Calculated properties

Formula, Symmetry, Case, Theory, Remark, Result
wurtzite gallium mononitride, -, "Si–H complex (Si_Ga–H_i), spin state with total moment 1 μB for defect charge +1 and 0 μB for defect charge 0", DD-r²SCAN, one charge is never the lowest (negative U); the pair isn't bound at some charges; such values missed their lab check, "vertical emission energy for radiative capture of an electron by the defect in charge state +1 0.79 eV; vertical electron photoionization energy of the defect in charge state 0 3.28 eV; vertical emission energy for radiative hole capture at charge state 0 0.41 eV; vertical excitation energy from the VBM to the defect level, initial charge state +1 2.90 eV"
α-aluminum(III) oxide, "R-3c, rhombohedral", "N–vacancy complex (N_O–Va_O), μ_tot(q = +3) = 0 μB, μ_tot(q = +2) = 1 μB, q = +3 in a metastable atomic configuration", r²SCAN, one charge would lose its carrier to a band; such energies were too low in their lab check, "vertical emission energy for radiative capture of an electron by the defect in charge state +3 2.86 eV; vertical excitation energy from the VBM to the defect level, initial charge state +3 4.29 eV"
c-boron nitride, -, "B self-interstitial (B_i), spin state with total moment 1 μB for defect charge +2 and 0 μB for defect charge +1", r²SCAN, one charge is never the lowest (negative U); such energies were too low in their lab check, "vertical emission energy for radiative capture of an electron by the defect in charge state +2 1.68 eV; vertical excitation energy from the VBM to the defect level, initial charge state +2 3.32 eV"
zircon-type hafnium(IV) silicate, -, "Sb atom occupying a Hf lattice site (Sb_Hf), spin state with total moment 0 μB for defect charge +1 and 1 μB for defect charge 0", HISS, one charge is never the lowest (negative U); such values missed their lab check, "vertical emission energy for radiative capture of an electron by the defect in charge state +1 2.64 eV; vertical electron photoionization energy of the defect in charge state 0 5.62 eV; vertical emission energy for radiative hole capture at charge state 0 2.58 eV; vertical excitation energy from the VBM to the defect level, initial charge state +1 5.57 eV"
quartz (silicon(IV) oxide), "P3221, trigonal", "Ag atom occupying a Si lattice site (Ag_Si), spin state with total moment 0 μB for defect charge -1 and 1 μB for defect charge -2", HISS, a lower electronic state was found; such values missed their lab check, "vertical emission energy for radiative capture of an electron by the defect in charge state -1 2.08 eV; vertical electron photoionization energy of the defect in charge state -2 5.25 eV; vertical emission energy for radiative hole capture at charge state -2 3.73 eV; vertical excitation energy from the VBM to the defect level, initial charge state -1 6.89 eV"
elemental silicon-I, -, "Ge–Si complex (Ge_Si–Si_i), spin state with total moment 0 μB for defect charge +2 and 1 μB for defect charge +1", HISS, one charge is never the lowest (negative U); such values missed their lab check, "vertical emission energy for radiative capture of an electron by the defect in charge state +2 0.29 eV; vertical electron photoionization energy of the defect in charge state +1 0.99 eV; vertical emission energy for radiative hole capture at charge state +1 0.43 eV; vertical excitation energy from the VBM to the defect level, initial charge state +2 1.13 eV"
monoclinic ZrO2, P21/c, "vanadium (V, which isn't a vacancy) on Zr's site, net spin 1 μB at charge +2 and 0 μB at charge +1", DD-r²SCAN, the same atoms are lower as another defect; such values missed their lab check, vertical emission energy for radiative capture of an electron by the defect in charge state +2 3.86 eV
bixbyite In2O3, Ia-3, "Au on In's site, on the In site with 6 O neighbours at a mean 2.18 Å, net spin 1 μB at charge +1 and 0 μB at charge 0, in a metastable form at charge 0", DD-r²SCAN, one charge is never the lowest (negative U); such values missed their lab check, vertical emission energy for radiative capture of an electron by the defect in charge state +1 0.23 eV; vertical electron photoionization energy of the defect in charge state 0 2.65 eV
monoclinic hafnium(IV) oxide, -, "Ti–H complex (Ti_Hf–H_i), μ_tot(q = -1) = 0 μB, μ_tot(q = -2) = 1 μB, q = -1 in a metastable atomic configuration", HISS, one charge is never the lowest (negative U); the pair isn't bound at some charges; such values missed their lab check, vertical emission energy for radiative capture of an electron by the defect in charge state -1 1.28 eV; vertical electron photoionization energy of the defect in charge state -2 3.63 eV
zinc-blende gallium monoarsenide, "F-43m, cubic", "Au atom occupying a Ga lattice site (Au_Ga), spin state with total moment 1 μB for defect charge -1 and 0 μB for defect charge -2", DD-r²SCAN, such values missed their lab check, "vertical emission energy for radiative capture of an electron by the defect in charge state -1 0.46 eV; vertical electron photoionization energy of the defect in charge state -2 0.69 eV; vertical emission energy for radiative hole capture at charge state -2 0.66 eV; vertical excitation energy from the VBM to the defect level, initial charge state -1 0.89 eV"
beta-Ga2O3, C2/m, "Se on O's site, on the O site with 3 Ga neighbours at a mean 1.91 Å, net spin 1 μB at charge +1 and 0 μB at charge 0", DD-r²SCAN, one charge is never the lowest (negative U); the host also self-traps holes; such values missed their lab check, "vertical emission energy for radiative hole capture at charge state 0 1.09 eV; vertical excitation energy from the VBM to the defect level, initial charge state +1 3.20 eV"
rhombohedral lanthanum aluminium oxide, "R-3c, rhombohedral", "Co atom occupying an Al lattice site (Co_Al), μ_tot(q = 0) = 2 μB, μ_tot(q = -1) = 3 μB, q = 0 in a metastable atomic configuration", HSE06, a lower electronic state was found; such energies were too low in their lab check, "vertical emission energy for radiative capture of an electron by the defect in charge state 0 2.16 eV; vertical electron photoionization energy of the defect in charge state -1 4.58 eV; vertical emission energy for radiative hole capture at charge state -1 0.88 eV; vertical excitation energy from the VBM to the defect level, initial charge state 0 3.31 eV"
β-trisilicon tetranitride, -, "P–O complex (P_Si–O_i), μ_tot(q = +1) = 0 μB, μ_tot(q = 0) = 1 μB, q = 0 in a metastable atomic configuration", DD-r²SCAN, the pair isn't bound at some charges; such values missed their lab check, "vertical emission energy for radiative capture of an electron by the defect in charge state +1 0.82 eV; vertical electron photoionization energy of the defect in charge state 0 4.30 eV; vertical emission energy for radiative hole capture at charge state 0 2.65 eV; vertical excitation energy from the VBM to the defect level, initial charge state +1 6.13 eV"
hexagonal lanthanum sesquioxide, -, "Cr atom occupying a La lattice site (Cr_La), spin state with total moment 0 μB for defect charge +3 and 1 μB for defect charge +2", DD-r²SCAN, such values missed their lab check, vertical emission energy for radiative capture of an electron by the defect in charge state +3 3.67 eV
CuAu-I ordered InGaAs2, -, "Ag atom occupying a Ga lattice site (Ag_Ga), spin state with total moment 0 μB for defect charge 0 and 1 μB for defect charge -1", r²SCAN, the spin is unsure; such energies were too low in their lab check, "vertical emission energy for radiative capture of an electron by the defect in charge state 0 0.17 eV; vertical electron photoionization energy of the defect in charge state -1 0.25 eV; vertical emission energy for radiative hole capture at charge state -1 0.05 eV; vertical excitation energy from the VBM to the defect level, initial charge state 0 0.13 eV"
wurtzite aluminium nitride, "P63mc, hexagonal", "Sr atom occupying an Al lattice site (Sr_Al), spin state with total moment 1 μB for defect charge 0 and 0 μB for defect charge -1", HSE06, such energies were too low in their lab check, "vertical emission energy for radiative capture of an electron by the defect in charge state 0 3.45 eV; vertical electron photoionization energy of the defect in charge state -1 5.02 eV; vertical emission energy for radiative hole capture at charge state -1 0.58 eV; vertical excitation energy from the VBM to the defect level, initial charge state 0 2.15 eV"
tetragonal strontium titanium trioxide, -, "vacant Ti site (Va_Ti), spin state with total moment 1 μB for defect charge -3 and 0 μB for defect charge -4", DD-r²SCAN, one charge is never the lowest (negative U); depends on the cell's size; may include a distortion of the host itself; such values missed their lab check, "vertical emission energy for radiative capture of an electron by the defect in charge state -3 1.20 eV; vertical excitation energy from the VBM to the defect level, initial charge state -3 2.55 eV"
β-carborundum, -, "B atom occupying a Si lattice site (B_Si), spin state with total moment 1 μB for defect charge 0 and 0 μB for defect charge -1", HSE06, such energies were too low in their lab check, "vertical emission energy for radiative capture of an electron by the defect in charge state 0 0.64 eV; vertical excitation energy from the VBM to the defect level, initial charge state 0 1.59 eV"
carbon (C), "Fd-3m, cubic", "vacancy–vacancy complex (Va_C–Va_C), spin state with total moment 1 μB for defect charge -1 and 0 μB for defect charge -2", HISS, the spin is unsure; may be a broken-symmetry spin state; such values missed their lab check, "vertical emission energy for radiative capture of an electron by the defect in charge state -1 2.40 eV; vertical electron photoionization energy of the defect in charge state -2 2.60 eV; vertical emission energy for radiative hole capture at charge state -2 3.41 eV; vertical excitation energy from the VBM to the defect level, initial charge state -1 3.62 eV"
zinc-blende indium monophosphide, "F-43m, cubic", "Sb atom occupying an In lattice site (Sb_In), spin state with total moment 0 μB for defect charge +2 and 1 μB for defect charge +1", r²SCAN, such energies were too low in their lab check, "vertical emission energy for radiative capture of an electron by the defect in charge state +2 0.22 eV; vertical electron photoionization energy of the defect in charge state +1 0.73 eV; vertical emission energy for radiative hole capture at charge state +1 0.30 eV; vertical excitation energy from the VBM to the defect level, initial charge state +2 0.81 eV"
HfZrO4, Pc, "vacancy of O next to a vacancy of O, on the O site with 2 Hf + 2 Zr neighbours at a mean 2.19 Å and the O site with 2 Hf + 2 Zr neighbours at a mean 2.19 Å, net spin 1 μB at charge +1 and 0 μB at charge 0, in a metastable form at charge +1", DD-r²SCAN, such values missed their lab check, vertical emission energy for radiative capture of an electron by the defect in charge state +1 1.20 eV; vertical electron photoionization energy of the defect in charge state 0 2.78 eV
cubic BAs, F-43m, "Cu on B's site, net spin 1 μB at charge -1 and 0 μB at charge -2", HSE06, such energies were too low in their lab check, "vertical emission energy for radiative capture of an electron by the defect in charge state -1 0.72 eV; vertical electron photoionization energy of the defect in charge state -2 0.94 eV; vertical emission energy for radiative hole capture at charge state -2 0.88 eV; vertical excitation energy from the VBM to the defect level, initial charge state -1 1.10 eV"
red copper oxide (Cu2O), "Pn-3m, cubic", "Cl atom occupying an O lattice site (Cl_O), μ_tot(q = 0) = 1 μB, μ_tot(q = -1) = 0 μB, q = -1 in a metastable atomic configuration", DD-r²SCAN, it has rearranged away from the named sites; one charge is never the lowest (negative U); such values missed their lab check, "vertical emission energy for radiative capture of an electron by the defect in charge state 0 0.47 eV; vertical electron photoionization energy of the defect in charge state -1 0.98 eV; vertical emission energy for radiative hole capture at charge state -1 1.16 eV; vertical excitation energy from the VBM to the defect level, initial charge state 0 1.68 eV"
sphalerite (zinc monosulfide), -, "N atom occupying a S lattice site (N_S), spin state with total moment 1 μB for defect charge 0 and 0 μB for defect charge -1", HSE06, such energies were too low in their lab check, "vertical emission energy for radiative capture of an electron by the defect in charge state 0 1.26 eV; vertical excitation energy from the VBM to the defect level, initial charge state 0 2.12 eV"
rutile titanium(IV) oxide, -, "Pd atom occupying a Ti lattice site (Pd_Ti), spin state with total moment 0 μB for defect charge 0 and 1 μB for defect charge -1", r²SCAN, depends on the cell's size; the host also self-traps holes; such energies were too low in their lab check, "vertical emission energy for radiative hole capture at charge state -1 0.50 eV; vertical excitation energy from the VBM to the defect level, initial charge state 0 1.96 eV"